Simulation summary

We ran r²SCAN on the (100) facet of orthorhombic Mg3 Se1 Te2 (Cmc21) and found that its ionisation energy I at the semilocal level is 6.31 eV and its χ (semilocal DFT) is 3.20 eV.
When tetragonal Ge3 La1 Pd2 (I4/mmm) is calculated with revTPSS, the E_f is -0.73 eV per atom.
When monoclinic Ag3 S2 Sb1 Te2 (C2) is calculated with HSE06, the calculated smallest direct gap is 0.97 eV and the calculated E_gap with SO coupling is 0.98 eV.
When orthorhombic Cu1 Sn2 Sr1 (Cmcm) is calculated with r²SCAN, the r²SCAN adsorption energy of H2O is -0.85 eV, the r²SCAN adsorption energy of NH3 is -0.78 eV and the E_ads(H2O) − E_ads(NH3) (r2SCAN) is -0.067 eV.
When hexagonal Ge1 Hf2 N1 (P63/mmc) is calculated with PBEsol, the bulk modulus K is 183 GPa.
When orthorhombic Al2 O5 Sr2 (Ima2) is calculated with HSE06, the calculated smallest direct gap is 4.57 eV and the calculated E_gap with SO coupling is 4.57 eV.
We ran r²SCAN on β-NaFeO2-type LiGaSe2 and found that its total magnetic moment per atom is 0.00 Bohr magnetons per atom.
We ran r²SCAN on a S_i center in scheelite-type YVO4 (remark: with the framework broken) and found that its binding energy for single-S insertion is -4.67 eV.
When Y3Ni6Pb5 (Immm) is calculated with r²SCAN, the density ρ is 10.12 g cm⁻³, the decomposition energy ΔE_d (compound minus competing phases) is 81 meV per atom, the cohesion energy is 4.15 eV per atom and the DOS at the Fermi level is 0.61 per eV per atom.
We ran r²SCAN+D4 on the (20-3) facet of monoclinic As1 Sb3 Te6 (P21/m) and found that its surface energy σ is 0.19 J/m^2.
When the (100) facet of tetragonal H5 Ni1 Sr2 (I4mm) is calculated with HSE06, as a correction to r²SCAN+rVV10 (remark: a learned potential puts a cut that couldn't be used 0.17 J/m² lower), the ionisation energy calculated with HSE06 is 3.61 eV and the depth of the HSE06 conduction band edge below the vacuum level at the most stable surface is 2.67 eV.
We ran r²SCAN on Nb5S8 (P63/mmc) and found that its bulk modulus K is 90 GPa.